Task: estimate the HISS result for O_i near the SiO2/4H-SiC interface, polar (0001) and (000-1) faces (7.2 Å into the 4H-SiC from interface 1, the Si face, (0001), of 4H-SiC against SiO2, bonded to 1 C + 2 Si at charge +2, bonded to 4 Si at charge -2, Fermi level at the VBM of 4H-SiC, against O2 molecules) (remark: one site in one model; its depth differs with its charge; not checked against measurements).
Answer: E_form(q = +1) 0.26 eV

Q: What does ωB97M-V/SMD//B3LYP-D4 give for silicon nitride Si-N scission by OH⁻ with N(CH3)4⁺ (aqueous, cluster model Si(NH2)(OH)2-NH2) (associative reaction path, 1 M etchant as a preformed complex, 3 added explicit waters) (remark: this method missed its lab check)?
A: The electronic energy of transition state 3, where the silicon–nitrogen bond breaks and hydrogen is transferred, relative to infinitely separated reactants is -61.7 kJ/mol and the ΔE_elec of the product complex vs. separated reactants is -120.9 kJ/mol.

Q: What does r2SCAN ΔSCF on r2SCAN+rVV10 geometries give for a Cl atom (bonded to W; Cl-W 2.35 Å) of intact adsorbed WCl6 on clean Ir(111) surface (θ = 0.98 nm⁻²) (remark: its lab check passed, but had no case like this; at best metastable, as a reacted form is lower; a charge-transfer final state, so the main line may lie higher)?
A: The BE(Cl 2p3/2) relative to the Fermi edge with single-line experimental calibration is 197.36 eV.

Q: What does DD-PBE0 on HSE06 geometries give for a Zr substitutional on In complexed with an In vacancy in cubic In2O3 (charge -1, spin 1/2, on the In site with 6 O at a mean 2.18 Å and the In site with 6 O at a mean 2.19 Å, about C1 symmetry, nucleus: In with 6 O at 2.06 to 2.30 Å, 2.3 Å from the atom with the most spin) (remark: this charge is never the stable one)?
A: The NQCC of ¹¹⁵In is 118 MHz and the spin-up minus spin-down electron count in the atom's Voronoi cell is -0.006 electrons.

Q: What does r2SCAN+rVV10 give for orthorhombic antipolar Hf0.5Zr0.5O2 (space group No. 61, Pbca) containing tin on 6.25% of its cation sites (epitaxial constraint: polar phase (111), biaxial strain +2%, orientation of lowest energy for this phase, 1 SQS, Hf15Zr15Sn2O64) (remark: not checked against measurements)?
A: The pseudocubic lattice parameter, shortest axis is 5.064 Å, the intermediate pseudo-cubic cell parameter is 5.104 Å and the pseudocubic long-axis length is 5.285 Å.

Task: estimate the optB86b-vdW on r2SCAN geometries result for a Zr substitutional on vanadium in V2AlC [P6_3/mmc, No. 194] (remark: not checked against measurements).
Answer: Zr impurity formation energy, referenced to bulk Zr and bulk V 0.50 eV

Task: estimate the DFT (PBEsol) result for a single Cr adatom at a close-packed step of Rh(100) (remark: functionals disagree on its spin).
Answer: closest Rh contact distance at the base of the step 2.40 Å, Bader atomic charge at the step foot 0.78 e and absolute Hirshfeld spin magnetic moment at the base of the step 2.59 μB

Task: estimate the PBEsol ΔSCF on r2SCAN+rVV10 geometries result for a surface O atom (bonded to H and 2 Zr; donating an H bond to Cl; 0.3 Å below the adsorbate-free surface's top heavy atom) beside intact adsorbed BCl3 on hydroxylated m-ZrO2(-111) at a bridging OH coverage of 4.5 nm⁻² (θ = 0.75 nm⁻²) (remark: its lab check passed, but had no case like this; a bond of the surface opens).
Answer: O 1s binding energy (referenced to the vacuum level of the adsorbate-free surface, calibrated to one measured line) 535.64 eV and O 1s binding energy shift relative to the substrate peak 0.81 eV

Task: estimate the PBE0-D3(BJ) on r2SCAN+rVV10 geometries result for the reaction Si-O + H2 → Si-H + H-O of one molecule with one Si-O bond in a-ZrSiO4 (one reaction site chosen for a low transition state: 1.61 Å bond, attacked Si 4-fold coordinated by O, leaving O linked to 1 Si and 1 Zr at 126° from the bond) (remark: a learned potential made the glass).
Answer: calculated Eg(Γ) before the molecule arrives 6.26 eV and calculated Γ-point electronic gap of the cell in the initial state (molecule in place, not yet reacted) 6.24 eV

Q: What does DD-PBE0 on HSE06 geometries give for a C substitutional on N complexed with a N antisite on the O site in Si2N2O [Cmc2_1, No. 36] (charge -1, spin 1/2, about C1 symmetry, nucleus: O with 2 Si at 1.62 to 1.63 Å, 2.81 Å from the atom with the most spin)?
A: The ¹⁷O isotropic hyperfine coupling constant is -7.13 MHz, the anisotropic part b of the ¹⁷O hyperfine interaction (A∥ = a_iso + 2b) is -3.27 MHz, the ¹⁷O quadrupolar coupling constant CQ is -5.11 MHz and the spin-up minus spin-down electron count in the atom's Voronoi cell is 0.020 electrons.

Task: estimate the DD-RSH-CAM result for a Gd substitutional on Al in normal spinel MgAl2O4 (remark: a charge may not be stable; a further charge may be stable).
Answer: lowest thermodynamically stable charge state -2 e

Task: estimate the r2SCAN meta-GGA result for a free-standing 0.21 nm thick (11-20) film of Pd2Al3 [P-3m1] (1 atomic layer, 300 K, current along [0001]) (remark: not checked against measurements).
Answer: ballistic Landauer conductance per unit width at μ − EF = -0.2 eV 3.25 G₀/nm, ballistic Landauer conductance per unit width at μ − EF = -0.1 eV 3.48 G₀/nm, ballistic Landauer conductance per unit width at μ − EF = +0.1 eV 3.88 G₀/nm and ballistic Landauer conductance per unit width at μ − EF = +0.2 eV 3.56 G₀/nm

Q: What does RPBE-D3//r2SCAN+rVV10 give for ZrCl4 on clean amorphous HfO2 (coverage 0.84 per nm², reacted: split into ZrCl3 (on Hf and O) and Cl (on Hf), 1 Zr-Cl bond opened) (remark: not checked against measurements; one small patch, and a learned potential made the glass; other products may be lower)?
A: The reactive chemisorption energy, gas-phase reference (negative = exothermic) is -3.17 eV.

Task: estimate the LAK result for H interstitial in a stack of monoclinic HfO2(010) between two TiN(001) electrodes with 3.7 more O per nm² (at a distance of 4.5 Å from the surface atomic plane of the electrode at interface 1, within monoclinic HfO2, areal concentration 9.4×10¹³ cm⁻²) (remark: one site in one model).
Answer: number of electrons transferred from the defect to the electrode (Bader) 0.55 and Bader charge on H 0.61 e

Task: estimate the r2SCAN + Kubo-Greenwood on PBEsol geometries result for randomly placed Nb atoms on Ti sites in TiSi2 [Fddd] (2.9 per 100 lattice sites, or 9% of the Ti sites, atoms at rest, averaged over directions) (remark: the extrapolation to zero broadening is over 20% unsure; may be somewhat high, as the method gives the perfect crystal a resistivity too).
Answer: residual (zero-temperature) resistivity 5.8 μΩ·cm and ratio of residual resistivity ρ0 to defect content 2.0 μΩ cm per % of sites

Q: What does RPBE give for In ad-cluster of 5 atoms on Pt(111) (minimum-energy configuration found, non-reacted with the surface) (remark: the same calculation in r2SCAN+rVV10 missed its lab check; a larger cell may hold a lower, longer shape)?
A: The cluster binding energy per atom vs. separated adatoms on the surface (positive = bound) is -0.17 eV, the energy cost of splitting off one atom as an isolated adatom is -0.27 eV, the Eb = (E_slab + n E_atom − E_cluster/slab)/n is 3.09 eV and the dissociation energy into adsorbed 3-atom and 2-atom clusters is -0.39 eV.

Q: What does r2SCAN meta-GGA give for an O atom (bonded to 1 In, 1 Ga and 2 Zn; 3.27 Å from the defect) at an O vacancy holding one H (charge +1; as H on metal; the missing O was bonded to 1 In, 1 Ga and 2 Zn; nearest metals Zn at 1.8 Å, Zn at 1.9 Å, In at 2.2 Å, Ga at 2.3 Å and Zn at 3.4 Å) in amorphous In-Ga-Zn oxide (In:Ga:Zn = 2:1:3) (remark: such values missed their lab check; a learned potential made the glass)?
A: The ¹⁷O quadrupolar coupling constant C_Q is 2.32 MHz and the asymmetry parameter of the nuclear quadrupole interaction is 0.82.

Q: What does r2SCAN+rVV10 give for the band of the antisymmetric Ga-N stretch of N bonded to three Ga and Hf (the 2nd highest in wavenumber of 3 such; 2 modes per cell) at the reacting site after the step Hf(NMe2)4 → Hf(NMe2)3* + NMe2* on bare GaN(10-10) (cell covering 1.0 square nanometres) (remark: the product may have lower forms)?
A: The mean internuclear distance r of the bonds taking part in the stretch is 1.984 Å and the longitudinal interatomic force constant (Cartesian IFC) of the bond is 6.4 eV/Å².

Q: What does BEEF-vdW on rev-vdW-DF2 geometries give for an ordered monolayer of the silanetriol C11H27NO3Si (O-H* + R-Si(OH)3 → O-Si(OH)2R* + H2O, R = 11-aminoundecyl) on hydroxylated α-quartz SiO2(0001) (9.7 geminal silanols/nm²) (Γ = 3.25 molecules nm⁻², 2/cell) (remark: not checked against measurements; the silanes aren't cross-linked)?
A: The per-molecule reaction energy ΔEr (from the uncoated surface and gaseous reactant, ΔEr < 0 favorable) is -1.04 eV.

Task: estimate the ωB97M-V/SMD//B3LYP-D4 result for In–P bond oxidation in In(OH)2(H2O)-PH2 (InP cluster model) by aqueous H2O2 (oxidation via a stepwise pathway, no additional explicit solvent water, etchant at 1 M) (remark: this method missed its lab check; B3LYP-D4 and ωB97M-V disagree, so the saddle may be misplaced; probably too high, as this functional overestimates saddles with a long O-O bond; the metal has fewer neighbors than in many solids, so may react far more easily than its film; the metal may hold too few waters; ωB97M-V's barriers on metals are below measured ones).
Answer: gas-phase electronic term ΔE‡_gas of the Gibbs energy of activation at 25 °C 43.3 kJ/mol, continuum solvation contribution to the Gibbs energy of activation at 25 °C 45.9 kJ/mol, ΔZPVE term in ΔG‡ (25 °C) -2.3 kJ/mol, thermal enthalpy term in the activation free energy at 25 °C -2.1 kJ/mol and activation entropy term −TΔS‡ at 25 °C 44.7 kJ/mol

Q: What does HSE06 hybrid DFT give for Sr on Ga's site in Ga3AlP4 [P-43m] (an ordered alloy, with the pure elements as reservoirs) (remark: not checked against measurements)?
A: The formation energy with the Fermi level at midgap is 1.62 eV, the favoured charge state with the Fermi energy at the middle of the band gap is -1 e, the formation energy at the VBM for charge state 0 is 2.18 eV and the formation energy at the VBM for charge state -1 is 2.76 eV.

Q: What does rev-vdW-DF2 give for atomic Br adsorbed on Al-terminated γ-TiAl(110) precovered with 7.3 Br per nm² (1.37 nm² of surface per periodic cell) (remark: this method missed its lab check on clean surfaces; the surface itself rearranges; an adsorbed state may be short-lived; the layer has a lower arrangement that the search missed; may include a further rebuilding of the surface)?
A: The Ead (negative = bound) is -3.27 eV.

Q: What does RPBE give for an In dangling bond (backed by two P and one O) near the interface of Al2O3 on In-terminated InP(001) (0.4 Å into the InP from interface 2, the lower cation-terminated (001) face of InP against Al2O3, total charge 0, reaction: In-H + H2O → In-OH + H2) (remark: one path at one site in one model; an end point may not be fully relaxed; the path dips below its start; not checked against measurements)?
A: The forward reaction barrier is 0.72 eV and the energy of the final state relative to the initial state is -0.58 eV.

Q: What does G0W0@ωB97X-D3(BJ)//ωB97X-D3(BJ) give for gaseous CoCl(CO) (name: carbonylchlorocobalt) (remark: not checked against measurements)?
A: The binding energy of occupied level 13, counted from the highest, with levels of like energy grouped is 17.2 eV, the binding energy of occupied level 14, counted from the highest, with levels of like energy grouped is 20.2 eV, the binding energy of occupied level 15, counted from the highest, with levels of like energy grouped is 23.3 eV and the binding energy of occupied level 16, counted from the highest, with levels of like energy grouped is 36.2 eV.